Calculated properties

Q: What does r2SCAN meta-GGA give for a Si dangling bond (backed by three C) near the interface of SiO2 on the polar faces of 4H-SiC (0.8 Å into the 4H-SiC from interface 1, the Si face, (0001), of 4H-SiC against SiO2, total charge +1, reaction: Si-H + H on an anion → bare Si + H2) (remark: one path at one site in one model; the H2 is bound to the site; the same calculation in HSE06 missed its lab check)?
A: The energy of the initial state relative to the neutral dangling bond alone, H2 in the gas and a hole at the valence edge of 4H-SiC is -1.46 eV, the energy of the transition state relative to the neutral dangling bond alone, H2 in the gas and a hole at the valence edge of 4H-SiC is -0.66 eV and the energy of the final state relative to the neutral dangling bond alone, H2 in the gas and a hole at the valence edge of 4H-SiC is -0.95 eV.

Q: What does HISS give for a C dangling bond (backed by three Si) near the interface of Al2O3 on 4H-SiC(0001) (0.9 Å into the 4H-SiC from interface 2, the C face, (000-1), of 4H-SiC against Al2O3, total charge +1, reaction: among the atoms of C-H + H in a bond of the channel, a step that breaks C-Si, C-H and Al-H and forms C-H and C-Al) (remark: one path at one site in one model; the reactants have a lower arrangement; the same calculation in HSE06 missed its lab check)?
A: The energy of the initial state relative to the neutral dangling bond alone, H2 in the gas and a hole at the valence edge of 4H-SiC is -2.99 eV.